At the r2SCAN ΔSCF on r2SCAN+rVV10 geometries level, a surface Mo atom (bonded to 10 Mo, and to N of the adsorbate; 0.2 Å above the adsorbate-free surface's top heavy atom; one of 3 alike) beside intact adsorbed Ta(NtBu)(NEt2)3 on bare Mo(110) surface (coverage 0.65 per nm²) (remark: its lab check passed, but had no case like this) shows a Mo 3d5/2 core-level binding energy relative to EF (calibrated against one experimental peak) of 227.83 eV, a Mo 3d5/2 core-level shift with respect to the substrate line of -0.06 eV, a Mo 3d5/2 core-level shift excluding final-state screening, relative to the same line of the substrate of 0.06 eV and a relaxation contribution to the Mo 3d5/2 chemical shift with respect to the substrate peak of -0.12 eV.

At the HSE06 ΔSCF on r2SCAN+rVV10 geometries level, a Mo atom (bonded to 2 O and 2 Cl, and to 2 O of the surface) of intact adsorbed MoO2Cl2 on (-111) face of monoclinic-phase HfO2 hydroxylated to 2.3 terminal and 2.3 bridging OH nm⁻² with 2.3 coadsorbed H2O nm⁻² (coverage 0.76 per nm²) (remark: its lab check passed, but had no case like this; its calibration, in a metal, may not carry over; a bond of the surface opens; less sure, as electrons probably drifted into a level that the hole pulls down; functionals disagree widely; less sure for a transition metal in a compound) shows a Mo 3d5/2 BE (vs. E_vac of the adsorbate-free surface, one-point calibration to experiment) of 238.39 eV.